Simulation summary

compound & case & theory & remark & energy of segregation from the same kind of site in bulk TiSi₂ to the most stable site (negative if bound) [eV] \\
\hline
Mn substituting for Ti at the (101) twin boundary in C54 TiSi2 & 1.24 solute atoms per nm², with a the shortest axis and c the longest & RPBE & not checked against measurements & -0.10 \\